Calculated properties

crystal; system; functional; remark; result
amorphous HfO2 surface bearing 6.7 OH groups per nm²; "reaction O-H* + Hf(MeCp)2Me2 → O-Hf(MeCp)2Me* + CH4 (Hf(MeCp)2Me2 = dimethylbis(methylcyclopentadienyl)hafnium) at a full inhibitor layer of aniline (bound by aniline + OH* → C6H6N* + H2O; 4.2 per nm²), 1.19 nm² supercell"; ωB97M-V//r2SCAN+rVV10; "not checked against measurements; crowded by its periodic images; from a constrained structure, not a true saddle; one patch of a glass that a learned potential made"; activation barrier from the adsorbed state 5.11 eV
a-SiO2 slab with a surface OH concentration of 4.1 per nm²; reaction O-H* + WF6 → O-WF5* + HF (first ligand exchange), 1.45 nm² supercell; HSE06-D3(BJ)//r2SCAN+rVV10 with a ωB97M-V cluster correction; "r2SCAN+rVV10 missed its lab check on barriers; one patch of a glass that a learned potential made"; "activation energy from the adsorbed state 0.67 eV; transition-state energy relative to the separated reactants 0.04 eV; activation barrier for the reverse reaction, starting from the adsorbed products 0.44 eV; overall kinetic barrier (largest E_later − E_earlier over all pairs of states, counting desorption) 0.71 eV"
otherwise clean Si(001)-2×1 with one C atom replacing the atom at the nearest equivalent top site not bonded to the site; "reaction SiH2* → SiH* + H* (decomposition of an adsorbed fragment; the group's H moves to a surface Si atom that is bonded to its site) bridging neighbouring atoms of two dimers in one row (Si and Si), 2.36 nm² surface cell"; r2SCAN+rVV10; "this method missed its lab check on barriers; a state with two lone dangling bonds may have a lower, spin-polarized form"; "E_act 0.95 eV; reverse barrier 0.93 eV"
hydroxylated m-ZrO2(-111) slab carrying 4.5 bridging OH per nm²; reaction Hf(NMe2)4 → Hf(NMe2)3* + NMe2* (Hf(NMe2)4 = tetrakis(dimethylamido)hafnium), 1.33 nm² supercell; rev-vdW-DF2//r2SCAN+rVV10; "r2SCAN+rVV10 missed its lab check on barriers; includes a rearrangement of the surface"; activation barrier from the adsorbed state 1.18 eV
amorphous Si3N4 with 4.3 F and 4.3 NH per nm²; reaction N-H* + HfCl4 → N-HfCl3* + HCl, 1.16 nm² cell; rev-vdW-DF2//r2SCAN+rVV10; "r2SCAN+rVV10 missed its lab check on barriers; its edge-sharing tetrahedra may be unusually reactive; one patch of a glass that a learned potential made; the slab has a lower form"; "activation barrier from the adsorbed state 1.12 eV; transition-state energy relative to the separated reactants 0.32 eV"
Si(110) with all other surface sites terminated by H; "reaction SiCl3* + H* → SiCl2* + HCl(g) (elimination from an adsorbed fragment; the group's Cl leaves with the other site's H, and its Si atom bonds to that site) at two bonded surface atoms (Si-SiCl3 and Si-H), 1.25 nm² supercell"; rev-vdW-DF2//r2SCAN+rVV10; not checked against measurements; "barrier height ΔE‡ 2.82 eV; activation barrier for the reverse reaction, starting from the adsorbed products 0.63 eV"
hydrogenated a-Si containing 10 atomic percent hydrogen (represented by H12Si108); reaction Si-Si + H2 → Si-H + H-Si of one molecule with one Si-Si bond, at one 2.37 Å bond selected for its low-energy transition state, attacked Si coordinated to 4 Si, leaving Si to 4 Si at 84°, 121° and 131° to that bond; r2SCAN on r2SCAN+rVV10 geometries; "barely checked against measurements; a learned potential made the glass; other bonds change too; probably about 0.2 eV too low, to judge by coupled cluster on molecules; the highest of 2 saddles; a higher saddle may lie on the way"; transition-state energy above the molecule's lowest state beside the bond 0.83 eV
bare InP(110); "etch step *In + *PH2 + HCl(g) → *In-Cl + PH3(g) (HCl turning PH2 into PH3; once the site has reacted with 2 HCl), 1.47 nm² cell"; rev-vdW-DF2//r2SCAN+rVV10; "not checked against measurements; a higher saddle may lie on the way; the barrier may be largely the molecule's release from another site; the reference surface relaxed to a lower form"; "activation energy from the adsorbed state 0.63 eV; transition-state energy relative to the separated reactants -0.01 eV; reverse activation barrier relative to the adsorbed products 0.27 eV"
bare Mo(110); "reaction Et* → CH2=CH2* + H* (ligand's decomposition on a metal; following C2H6 → Et* + H), 1.12 nm² cell"; rev-vdW-DF2//r2SCAN+rVV10; -; "E_act 0.29 eV; reverse barrier 0.34 eV"
strained Si0.5Ge0.5(001)-(2×1):H, lattice-matched in plane to Si (strain −2.0%); "reaction Ge2H6(g) + H* → GeH3* + GeH4(g) (exchange with a surface group; the molecule's Ge atom gives one of its own H atoms to the leaving group, and takes the surface's) at a surface Si atom, 2.36 nm² surface cell"; ωB97M-V//r2SCAN+rVV10; "not checked against measurements; a lower path may exist; one random arrangement of the alloy"; "activation energy from the adsorbed state 1.94 eV; transition-state energy relative to the separated reactants 1.44 eV; Ea,rev (from adsorbed products) 1.81 eV; overall kinetic barrier for reaction and desorption (largest cumulative climb between any state and a later one) 1.94 eV"
strained Si0.75Ge0.25(001)-(2×1):Cl, lattice-matched in plane to Si (strain −1.0%); reaction H(g) + Cl* → HCl(g) (abstraction by a radical) at a surface Si atom, 2.36 nm² surface cell; HSE06-D3(BJ)//r2SCAN+rVV10 with a CCSD(T) cluster correction; "r2SCAN+rVV10 missed its lab check on barriers; one random arrangement of the alloy"; "activation energy from the adsorbed state 0.52 eV; transition-state energy relative to the separated reactants 0.51 eV; Ea,rev (from adsorbed products) 1.11 eV; overall kinetic barrier for reaction and desorption (largest cumulative climb between any state and a later one) 0.52 eV"
clean GaAs(001) beta2(2x4); reaction 2 As (top layer) → As2(g) + a dimer vacancy (desorption of a group V dimer) at the two atoms of one dimer (bare As and bare As), top-dimer site, 2.55 nm² simulation cell; HSE06-D3(BJ)//r2SCAN+rVV10; "not checked against measurements; for the first to leave a perfect terrace; no saddle was found"; E_act 3.94 eV
otherwise H-covered Si(001)-2×1, with one Sn atom just under the site; reaction SiHCl3(g) → SiHCl2* + Cl* (dissociative adsorption) at the two atoms of one dimer (bare Si and bare Si), 2.36 nm² cell; RPBE//r2SCAN+rVV10; r2SCAN+rVV10 missed its lab check on barriers; "activation energy from the adsorbed state 0.27 eV; transition-state energy relative to the separated reactants 0.44 eV; reverse barrier 2.00 eV; effective energy barrier (largest climb from any state to any later state on the path) 0.44 eV"
Ir(111) clean surface; reaction NH3 → NH2* + H* (dissociative adsorption), 1.02 nm² surface cell; RPBE//r2SCAN+rVV10; r2SCAN+rVV10 missed its lab check on barriers; "activation energy from the adsorbed state 1.40 eV; transition-state energy relative to the separated reactants 0.73 eV; reverse barrier 0.84 eV"
clean (100) surface of TiN; "reaction Ru(tmm)(CO)3 → Ru(tmm)(CO)2* + CO* (Ru(tmm)(CO)3 = tricarbonyl(trimethylenemethane)ruthenium) at a full inhibitor layer of butyltrihydroxysilane (bound by Si(nBu)(OH)3 → SiC4H11O3* + ½ H2; 5.6 per nm²), 1.78 nm² supercell"; r2SCAN+rVV10; "not checked against measurements; a surface atom is drawn up, over an unknown barrier; from a constrained structure, not a true saddle; its electronic state is in doubt"; activation barrier from the adsorbed state 9.85 eV
clean (110) surface of GaAs; reaction Zn (adatom) + Ga (top layer) → Zn (top layer) + Ga (adatom) (an adatom's exchange into the top layer), 1.35 nm² surface cell; r2SCAN+rVV10; not checked against measurements; "E_act 1.12 eV; reverse barrier 0.97 eV"
clean CoSi2(111) surface with Si-Co-Si trilayer termination; "reaction Hf(NMe2)4 → C8H23HfN4* + H* (by C-H scission; Hf(NMe2)4 = tetrakis(dimethylamido)hafnium), 1.10 nm² supercell"; RPBE//r2SCAN+rVV10; r2SCAN+rVV10 missed its lab check on barriers; "activation barrier from the adsorbed state 1.35 eV; transition-state energy relative to the separated reactants 1.27 eV"
clean Ru(0001) surface; "reaction PhPO3H2 → C6H6O3P* + H* (by O-H scission; PhPO3H2 = phenylphosphonic acid), 1.01 nm² supercell"; r2SCAN+rVV10; this method missed its lab check on barriers; "activation barrier from the adsorbed state 0.22 eV; transition-state energy relative to the separated reactants -3.63 eV"
MgSiO3 glass; reaction Si-O + HF → Si-F + H-O of one molecule with one Si-O bond, attack at Si with 4 O nearest neighbors, breaking a typical 1.61 Å bond to O, which has 2 Si and 1 Mg neighbors and bond angles of 126° and 130° with that bond; r2SCAN+rVV10; "barely checked against measurements; a learned potential made the glass; other bonds change too; probably about 0.2 eV too low, to judge by coupled cluster on molecules; the search is unsure in glasses with a metal; includes the molecule's move from another atom, where it may react more easily; the attacked bond doesn't fully break; a higher saddle may lie on the way"; transition-state energy above the molecule's lowest state beside the bond 1.47 eV
biaxially strained (−3.0%) GaN(0001) with H termination outside the reaction site; reaction NH2* + H* → NH3(g) (recombinative desorption) at two neighbouring top atoms (Ga-NH2 and Ga-H), fractional H surface coverage 0.75, slab supercell with 0.99 nm² surface area per side; rev-vdW-DF2//r2SCAN+rVV10; "r2SCAN+rVV10 missed its lab check on barriers; the surface rearranged as it relaxed"; "E_act 1.58 eV; Ea,rev (from adsorbed products) 0.44 eV; overall kinetic barrier for reaction and desorption (largest cumulative climb between any state and a later one) 2.75 eV"
germanium (100) surface in the 2×1 reconstruction with one hydrogen atom at each end of every dimer; etch step (*Ge)2(*GeH)GeH + CF2(g) → (*Ge)2GeH-CF2-*GeH (CF2 inserting into the Ge-Ge dimer bond), 1.28 nm² surface cell; r2SCAN+rVV10; this method missed its lab check on barriers; "activation energy from the adsorbed state 0.58 eV; transition-state energy relative to the separated reactants 0.38 eV; reverse barrier 2.53 eV; overall reaction barrier, taken as the greatest climb from any state to one after it 0.58 eV"
bare Pt(111); reaction Ru(tmm)(CO)3 → Ru(tmm)(CO)2* + CO* (Ru(tmm)(CO)3 = tricarbonyl(trimethylenemethane)ruthenium), 1.07 nm² cell; optB88-vdW//r2SCAN+rVV10; "r2SCAN+rVV10 missed its lab check on barriers; its electronic state is in doubt; the adsorbed molecule has a nearly broken bond"; activation barrier from the adsorbed state 0.32 eV
NH2/OH/NH-terminated amorphous Si2N2O (1.7, 3.4 and 3.4 groups/nm², respectively); reaction N-H* + SiH4 → N-SiH3* + H2, 1.18 nm² supercell; HSE06-D3(BJ)//r2SCAN+rVV10; "r2SCAN+rVV10 missed its lab check on barriers; its edge-sharing tetrahedra may be unusually reactive; one patch of a glass that a learned potential made; the slab has a lower form"; "activation barrier from the adsorbed state 1.51 eV; transition-state energy relative to the separated reactants 1.16 eV"